DFT results

compound, space group, system, method, remark, result, experiment
TiSiO4, P63mc, -, MACE-MPA-0 (machine-learned potential), -, volume 20.8 A^3/atom, -
CoGaHfMg, F-43m, at the lattice parameters of MgHfRhGa, r²SCAN, without LO-TO splitting, highest-frequency Γ mode without LO–TO splitting 269 cm⁻¹, -
Zn3SnS2Se2, Cmmm, -, HSE06, -, density of states within about 0.2 eV of the Fermi energy 0.119 states/eV per atom, -
Bi2KMg4Sb, P4/mmm, -, PBEsol, -, elastic constant C13 10.78 GPa; elastic constant C33 38.12 GPa; elastic constant C44 2.62 GPa; Poisson's ratio (Voigt–Reuss–Hill average) 0.336, -
AgCu2Ti, I-4m2, -, PET-OMat-S (machine-learned potential), -, "elastic constant C44 74.61 GPa; Poisson's ratio (Voigt–Reuss–Hill average) 0.384; speed of sound (longitudinal, polycrystalline) 4.545 km s⁻¹; polycrystalline shear wave velocity 1.970 km s⁻¹; Θ_D (elastic) 271.8 K", -
C2N3Nb6O, Cm, biaxially strained by +2.4% in the (001) plane, LDA, -, density of states within about 0.4 eV of the Fermi energy 0.167 states/eV per atom, -
AgCu4Nb, F-43m, -, LDA, -, volume 12.7 A^3/atom, -
Cd3SeTe2, Cmc21, -, Stillinger-Weber (force field), -, volume 31.7 A^3/atom, -
Al6PdY2, P-3m1, -, PBEsol, without LO-TO splitting, highest-frequency Γ mode without LO–TO splitting 329 cm⁻¹, -
GeC2N2S2, P-1, -, r2SCAN+rVV10, -, computed E_gap 2.29 eV, -
AlGa4P6Y, P3m1, -, r²SCAN, without LO-TO splitting, highest-frequency Γ mode without LO–TO splitting 441 cm⁻¹, -
MgRu2Al3, P4/mmm, -, r²SCAN, -, electron-phonon resistivity at 300 K 8.3 micro-ohm cm, -
Cs2ThBrCl4I, I4mm, -, r²SCAN, -, "average high-frequency dielectric constant 2.800; n_avg (long-wavelength limit, mean over directions) 1.673; refractive index difference n_e − n_o 0.038", -
IrNb6Rh, Pm-3, -, PBEsol, -, volume 16.7 A^3/atom, -
BaCdGaGe2, I-4m2, -, AM05, doubtful: it includes the strain energy of another functional's geometry, formation energy per atom -0.35 eV/atom, -
t-HfO2, -, -, HSE06, -, computed E_gap 6.36 eV, "HfO2 (monoclinic, P21/c): band gap = 5.7 eV"
AsMg2Na2Sb, P4/nmm, "m/n superlattice, m = 2, n = 2", CAM-B3LYP, -, volume 24.6 A^3/atom, -
BiCa2Sb2, Immm, "+2.4% (100) biaxial strain, out-of-plane dimension fixed", rev-vdW-DF2, -, density of states within about 0.2 eV of the Fermi energy 0.475 states/eV per atom; E_strain 9.794 meV atom⁻¹; mean in-plane stress (negative in compression) 1.937 GPa, -
Rh5Pt, P4/mmm, -, rSCAN, -, computed E_gap 0.00 eV, -
AgAlCd2Te4, I-42m, biaxially strained by +3% in the (001) plane, HSE06, without LO-TO splitting, highest-frequency Γ mode without LO–TO splitting 301 cm⁻¹, -
TiRuRhGe, F-43m, -, PBEsol, -, density of states within about 0.2 eV of the Fermi energy 1.264 states/eV per atom; average v_F 1.850 10⁵ m/s, -
Pt5Ta, C2/m, biaxially strained by +1.5% in the (001) plane, LDA, -, density of states within about 0.2 eV of the Fermi energy 0.694 states/eV per atom, -
As2Ga5N2P, Cm, -, r²SCAN, -, mass per unit volume 5.432 g cm⁻³; mean nearest-neighbour distance 2.136 Å; unit-cell edge length a 12.02 Å; lattice constant b 3.660 Å; c lattice constant 8.956 Å; lattice angle β of the conventional cell 120.1 °, -
Au2HgCl2Br2, C2, -, r²SCAN, -, harmonic average of the effective mass of holes over crystal directions 1.577 m₀, -